Calculated properties

Crystal  Case  Functional  Remark  Mean energy of the lowest majority-spin Ti d level in the conduction band (above the valence band edge) [eV]  Bottom of the lowest majority-spin Ti d level in the conduction band (above the valence band edge) [eV]  Top of the lowest majority-spin Ti d level in the conduction band (above the valence band edge) [eV]  Filling of the lowest majority-spin Ti d level in the conduction band [%]  Share on Ti of the lowest majority-spin Ti d level in the conduction band [%]
α-Ga₂O₃ (R-3c) with 1.56 at.% of the Ga sublattice occupied by Ti (6.5×10^20 cm^-3)  periodic array of neutral dopants, at the undoped r2SCAN lattice, site symmetry 1, no spin-orbit coupling  r²SCAN  not checked against measurements; another form is close in energy, and other methods may prefer it; dopant states pin the Fermi level, so the carrier count is an estimate  3.80  3.80  3.80  100  87
In-site-doped InAs (F-43m) with 5.6×10²⁰ Ti atoms per cm³ (3.12% of that sublattice)  periodic array of neutral dopants, at the undoped r2SCAN+rVV10 lattice, site symmetry -42m, no spin-orbit coupling  r²SCAN  not checked against measurements; another form is close in energy, and other methods may prefer it  0.530  0.510  0.590  93  78